Within transition-state theory on HSE06-D3(BJ)//r2SCAN+rVV10, the etch step (*Si)3SiBr + NH3(g) → (*Si)3Si(NH2) + HBr(g) (NH3 replacing Br) on Br/Si(111) at a coverage of one Br on every top-layer Si atom (1.15 nm² surface cell) (remark: r2SCAN+rVV10 missed its lab check on barriers) is found to have a log10 of the rate of crossing the barrier in s⁻¹ (from the gas at 1 Torr, per free site, 25 °C) of -22.5, a log10 of the rate of crossing the barrier in s⁻¹ (from the gas at 1 Torr, per free site, 250 °C) of -12.3, a log10 of the rate of crossing the barrier in s⁻¹ (from the gas at 1 Torr, per free site, 600 °C) of -6.8 and a log10 of the rate constant of crossing the barrier in s⁻¹ (from the adsorbed state, 25 °C) of -16.1.
The band of the bend of OH bonded to Si (mixed with the motion of the slab's own bonds; the 3rd highest in wavenumber of 3 such; one mode per cell) at the reacting site before the step O-H* + O-Hf(OH)3* → (O)2Hf(OH)2* + H2O (earlier: HfCl4 binds at O-H and loses Cl as HCl, then H2O replaces the grafted group's Cl with OH, releasing HCl (three times)) on amorphous SiO2 with 4.1 OH per nm² (1.5 nm² cell) was studied in DFT-PBEsol (remark: not checked against measurements; one small patch, and a learned potential made the glass; rough, from few k-points), where its infrared intensity (per cell, summed over both in-plane directions) equals 260 km/mol.
An O atom (bonded to 3 Ga at 1.85 to 1.91 Å) in non-crystalline In-Ga oxide of metal composition In:Ga = 1:2 (undefected host, quenched structure no. 8) was studied in DFT-r2SCAN (remark: such values missed their lab check; a learned potential made the glass), where its quadrupole coupling C_Q of ¹⁷O equals 6.09 MHz and its field-gradient asymmetry η equals 0.42.
Within r2SCAN+rVV10, a free-standing (001) film of 6 cation layers cut from antipolar orthorhombic (Pbca) ZrO2 (indexed on a 10.1 × 5.3 × 5.1 Å cell, bare, doped with 1 Si for Zr per 53 Å² cell, dopants in the second cation layer) (remark: not checked against measurements) is found to have a solution energy (taking up α-cristobalite and giving off monoclinic ZrO2) of 0.786 eV per Si and a change on doping in the vacuum-level step (face near the dopants minus far face) of 0.98 eV.
gaseous GeH2(thf) (name: dihydrido(tetrahydrofuran)germanium) was studied in G0W0@ωB97X-D3(BJ)//ωB97X-D3(BJ), where its binding energy of occupied level 1 (counted from the highest, with levels of like energy grouped) equals 7.9 eV, its binding energy of occupied level 2 (counted from the highest, with levels of like energy grouped) equals 10.3 eV, its binding energy of occupied level 3 (counted from the highest, with levels of like energy grouped) equals 11.4 eV, its binding energy of occupied level 4 (counted from the highest, with levels of like energy grouped) equals 12.7 eV, its binding energy of occupied level 5 (counted from the highest, with levels of like energy grouped) equals 12.9 eV and its binding energy of occupied level 6 (counted from the highest, with levels of like energy grouped) equals 13.3 eV.
Within DFT-r2SCAN, Hf incorporated on the Y sublattice paired with Ca incorporated on the Y sublattice in cubic Y₂O₃ (energetically preferred configuration in each charge state) (remark: not checked against measurements) is found to have a relaxation volume (charge 0) of -6.3 Å³, a slope of the formation energy with tensile biaxial strain in the (001) plane (charge 0, minimum over orientations) of 53 meV/%, a slope of the formation energy with tensile biaxial strain in the (001) plane (charge 0, maximum over orientations) of 67 meV/%, a slope of the formation energy with tensile strain under uniaxial stress along [110] (charge 0, minimum over orientations) of 4 meV/% and a slope of the formation energy with tensile strain under uniaxial stress along [110] (charge 0, maximum over orientations) of 41 meV/%.
Within RPBE, sulfur diffusion along the Σ=5 (001) twist boundary of face-centred cubic Cu (remark: the same calculation in r2SCAN missed its lab check) is found to have an energy of the substitutional S above the most stable state of S there of 0.00 eV, an energy of the pair of substitutional S and a vacancy on Cu sites above the most stable state of S there of 0.15 eV and an energy of the S interstitial or interstitialcy above the most stable state of S there of 0.18 eV.
Within rev-vdW-DF2, an ordered monolayer of the amine C6H7N (R-NH2 → RNH2*, R = phenyl) on bare m-ZrO₂(1̄11) surface (areal density 4.51 nm⁻², 2-molecule supercell) (remark: not checked against measurements) is found to have a reaction energy per molecule (from the uncoated surface and the gas, negative if favourable) of -1.19 eV and a reaction energy per area (from the uncoated surface and the gas, negative if favourable) of -5.4 eV/nm².
An O atom (bonded to 2 In and 3 Zn at 2.06 to 2.49 Å) in amorphous oxide with a metal composition of In:Ga:Zn = 3:1:1 (undefected host, quenched structure no. 8) was studied in HSE06 on r2SCAN geometries (remark: such values missed their lab check; a learned potential made the glass), where its quadrupole coupling C_Q of ¹⁷O equals -2.26 MHz.
Cl substituting for Co at the coincidence interface of Si-terminated CoSi2(111) with bcc Ta(110) (solute on the most open Co site, 1.22 nm² per solute atom, 5:8 surface-cell match, 24.7° rotation, Ta strain 0.5% and -1.5%) was studied in DFT-r2SCAN (remark: not checked against measurements; an idealized interface, with no sites tried inside the Ta; the solute relaxes over 1 Å off that site), where its segregation energy from a substitutional site in bulk CoSi2 (negative if bound) equals -0.69 eV.
The etch step (*Ge)GeBr3 → *GeBr + GeBr2(g) (GeBr2 leaving) on H/Ge(111) at a coverage of one H on every top-layer Ge atom (1.25 nm² surface cell) was studied in HSE06-D3(BJ)//r2SCAN+rVV10 with a ωB97M-V cluster correction (remark: r2SCAN+rVV10 missed its lab check on desorption), where its reaction energy (to the separated products) equals 1.05 eV.
gaseous SiH3(OiPr) (name: isopropoxysilane) was studied in G0W0@ωB97X-D3(BJ)//ωB97X-D3(BJ), where its binding energy of occupied level 7 (counted from the highest, with levels of like energy grouped) equals 14.0 eV, its binding energy of occupied level 8 (counted from the highest, with levels of like energy grouped) equals 15.3 eV, its binding energy of occupied level 9 (counted from the highest, with levels of like energy grouped) equals 15.7 eV, its binding energy of occupied level 10 (counted from the highest, with levels of like energy grouped) equals 16.2 eV, its binding energy of occupied level 11 (counted from the highest, with levels of like energy grouped) equals 18.4 eV and its binding energy of occupied level 12 (counted from the highest, with levels of like energy grouped) equals 19.9 eV.
A surface Hf atom (bonded to 3 O and 3 F, and to S of the adsorbate; 2.7 Å below the adsorbate-free surface's top heavy atom) beside intact adsorbed EtSH on amorphous HfO₂ surface at a coverage of 6.7 F atoms per nm² (surface coverage 0.84 nm⁻²) was studied in PBEsol ΔSCF on r2SCAN+rVV10 geometries (remark: its lab check passed, but had no case like this; one small patch, and a learned potential made the glass; the surface is metastable, as it has a lower form; less sure for a transition metal in a compound), where its core-level Hf 4f7/2 binding-energy shift (relative to the substrate's own line) equals 0.58 eV.
the surface reaction BH₃_ads → BH₂_ads + H_ads on Mo(321) with 7.2 × 10¹⁴ cm⁻² of preadsorbed Cl (surface cell area 1.11 nm²) was studied in harmonic transition-state theory on rev-vdW-DF2 (remark: this method missed its lab check on clean surfaces' barriers; the layer rearranges into a higher form than its reference, and a lower one may exist; any barrier to entering the layer is left out), where its log10 of the reaction probability per collision from the gas (300 °C, if the layer doesn't block it) equals 0.0.
an As dangling bond (backed by three Ga) with added Cl near the interface of HfO2 on GaAs(110) (1.1 Å into the GaAs from interface 2, the lower (110) face of GaAs against HfO2) was studied in TASK (remark: one site in one model; shallow levels aren't counted; a lower structure may be missing; the passivant doesn't stay bonded at the defect; the defect moves or rebonds away from this site; its depth differs with its charge), where its stable charge with the Fermi level at the VBM of GaAs equals -1 e and its stable charge with the Fermi level at the CBM of GaAs equals -2 e.
the decomposition HCOOH* → HCO* + OH* at 1.9 (EtCp) nm⁻² precoverage on Rh(111) (surface cell area 1.57 nm²) was studied in optB88-vdW//rev-vdW-DF2 (remark: the same calculation in rev-vdW-DF2 missed its lab check on clean surfaces' barriers; the clean surface's cell may differ in width), where its energy of the transition state less that on the clean surface, both relative to the gas equals -0.08 eV.
The ligand transfer F* + AlCl(CH3)2 → CH3* + AlFCl(CH3), which hands CH3 to a top Mg atom (originally bonded to 5 F; already with 1 CH3 in place of as many F) on (110)-oriented MgF₂ surface (1.58 nm² surface cell) was studied in RPBE//r2SCAN+rVV10 (remark: r2SCAN+rVV10 missed its lab check on barriers; no saddle was found; the ligand ends on another atom), where its activation barrier (from the adsorbed state) equals 1.98 eV.
Within DFT-HSE06, a Ga vacancy near the interface of Si₃N₄ on the polar faces of Al₀.₂₅Ga₀.₇₅N (d = 3.2 Å from interface 1 on the Al₀.₂₅Ga₀.₇₅N side, metal-polar Al₀.₂₅Ga₀.₇₅N (0001) contacting Si₃N₄, 4×N coordination) (remark: one site in one model; this method missed its lab check) is found to have an isotropic N-14 hyperfine coupling of the atom with the most spin (charge state -1) of 16.8 MHz.
the gas-phase abstraction Ru(cymene)(chd) + OH → Ru(cyclo[CH2CHCHCHCHCH])(cymene) + H2O (chd: 1,3-cyclohexadiene, cymene: p-cymene) was studied in ωB97X-D3(BJ), where its reaction entropy at 298 K and 1 bar equals 21.2 J/(mol K) and its zero-point contribution to the reaction enthalpy equals -3.0 kJ/mol.
the WO(OH)₂Cl₂···H₂O precursor complex on the gas-phase protolysis pathway to WO(OH)₃Cl + HCl (spin multiplicity 1) was studied in ωB97M-V//ωB97X-D3(BJ) (remark: not checked against measurements), where its enthalpy at 298 K relative to the separated reactants equals -54.7 kJ/mol.
Within DFT-r2SCAN, vanadium silicide (VSi₂) (P6₂22) (C40 structure, uniaxial tension along [101̄0], all other stress components relaxed) is found to have a distance between the V-Si neighbours that the load stretches most (at 12.5% tensile strain) of 3.065 Å, a distance between the V-Si neighbours that the load stretches most (at 15% tensile strain) of 3.165 Å, a distance between the V-Si neighbours that the load stretches most (at 17.5% tensile strain) of 3.268 Å and a distance between the V-Si neighbours that the load stretches most (at 20% tensile strain) of 3.391 Å.
Within harmonic transition-state theory on rev-vdW-DF2, the reaction Cu(hfac)2* → Cu(CF3C(O)CC(CF3)O)(hfac)* + H* on Al-terminated θ-CuAl2(001) precovered with 2.7 C2H5 per nm² (1.83 nm² cell, hfac: hexafluoroacetylacetonate) (remark: this method missed its lab check on clean surfaces' barriers; the surface itself rearranges; it may split as it lands; a lower path, on which other bonds change too, may exist; may be too fast, as any rise to the separated fragments isn't counted; further bonds break past the saddle) is found to have a log10 of the forward rate constant in s⁻¹ (200 °C) of -15.0, a log10 of the forward rate constant in s⁻¹ (300 °C) of -10.1 and a log10 of the forward rate constant in s⁻¹ (400 °C) of -6.6.
Br in an interstitial position in rhodium silicide (RhSi) (Pnma) (competing low-energy geometry, Br_Si plus the kicked-out Si in an off-lattice position, Br coordination: 6 Rh + 3 Si, d(Br–nearest ideal Si site) = 0.09 Å) was studied in DFT-r2SCAN, where its vibrational energy ħω of Br in the fixed host (lowest of three modes) equals 19 meV, its vibrational energy ħω of Br in the fixed host (middle of three modes) equals 23 meV and its vibrational energy ħω of Br in the fixed host (highest of three modes) equals 23 meV.
Within PBEsol ΔSCF on r2SCAN geometries, S incorporated on the C sublattice paired with a C antisite on the Si site in 4H-SiC (4H polytype, charge 0, on the C site with 4 Si at 1.88 to 1.90 Å and the Si site with 4 C at 1.88 to 1.89 Å, atom: S with 3 Si at 2.13 to 2.14 Å and 1 C at 2.65 Å, part of the defect) (remark: such values missed their lab check, which had only other elements) is found to have a core-level S 2p binding-energy shift (relative to S on C's site at charge +2) of -1.71 eV.
Within DFT-r2SCAN, a Ga atom (bonded to 4 O at 1.82 to 1.94 Å) in non-crystalline In-Ga oxide of metal composition In:Ga = 1:1 (undefected host, quenched structure no. 8) (remark: such values missed their lab check; a learned potential made the glass) is found to have a quadrupole coupling C_Q of ⁷¹Ga of -15.0 MHz and a field-gradient asymmetry η of 0.76.
Within rev-vdW-DF2, the reaction Co(iPr-dad)2* → Co(CH3CH(CH3)NCHCNCH(CH3)CH3)(iPr-dad)* + H* on Si-terminated CoSi2(111) precovered with 5.4 Cl per nm² (1.49 nm² cell, iPr-dad: 1,4-diisopropyl-1,4-diazabutadiene) (remark: this method missed its lab check on clean surfaces' barriers; the barrier may be too high, as the path starts above the reactants' lowest state; any barrier to entering the layer is left out) is found to have an energy of the transition state relative to the gas-phase reactant of -1.05 eV.
gaseous BF2(NH3) (name: amminedifluoroboron) was studied in binary-encounter-Bethe (BEB) theory on G0W0 levels//ωB97X-D3(BJ) (remark: not checked against measurements), where its electron energy at the peak of the ionization cross section equals 94 eV.
Within rev-vdW-DF2, AlH(CH₃)₂* → AlH(CH₃)* + CH₃* on the Al/Co-terminated CoAl(110) surface with 14.3 preadsorbed Al atoms/nm² (surface cell area 0.91 nm²) (remark: this method missed its lab check on clean surfaces' barriers) is found to have a reverse activation barrier from the separately adsorbed products of 0.40 eV and an energy of the transition state relative to the gas-phase reactant of -1.61 eV.
Within DFT-r2SCAN, a Ga atom (bonded to 4 O; 3.55 Å from the defect) at interstitial H (charge +1; as a hydroxyl; nearest metals Zn at 2.2 Å, Zn at 2.4 Å, In at 2.6 Å, Zn at 2.6 Å and Ga at 2.9 Å) in amorphous oxide with a metal composition of In:Ga:Zn = 1:3:2 (remark: such values missed their lab check; a learned potential made the glass) is found to have a quadrupole coupling C_Q of ⁷¹Ga of -13.4 MHz and a field-gradient asymmetry η of 0.89.
The band of the Ni-C stretch of C bonded to Ni and O (one mode per cell) at the reacting site after the step Ni(CO)4 → Ni(CO)3* + CO* on Ru(0001) (clean) (cell area 1.0 nm²) was studied in r2SCAN+rVV10 (remark: not checked against measurements; the product may have lower forms), where its infrared intensity (per cell, field normal to the surface) equals 4.9 km/mol.
Within r2SCAN on rescaled PBEsol geometries, a free-standing 0.68 nm thick (111) film of Pt (Fm-3m) (3 atomic layers, with 7.5 F atoms/nm² adsorbed in an ordered layer on the top face, 300 K, current along [10-1]) (remark: not checked against measurements) is found to have a ballistic conductance per width of 13.0 G₀/nm, a ballistic conductance per cross-sectional area of 1.47 ×10¹⁵ S/m², a ratio to the bulk's ballistic conductance per area of 0.725, a ratio to the bulk's conductivity (at the same constant relaxation time) of 0.604 and a ratio to the clean film's ballistic conductance (along the same crystal direction) of 0.818.
Within r2SCAN ΔSCF on HSE06 geometries, a Ga atom (bonded to 3 N at 1.91 to 1.93 Å and 1 Cl at 2.46 Å; bonded to the added Cl; 0.8 Å into the GaN from the interface at the Ga face (0001) of GaN) at a Ga dangling bond (backed by three N) with added Cl (charge 0; 0.1 Å into the amorphous SiO2 from the interface at the Ga face (0001) of GaN) in a stack of SiO₂ on the polar planes of GaN (remark: atoms' shifts narrowly missed their lab check; one small model of the interface) is found to have a core-level Ga 2p binding-energy shift (relative to the mean line inside the GaN without the defect) of 0.64 eV.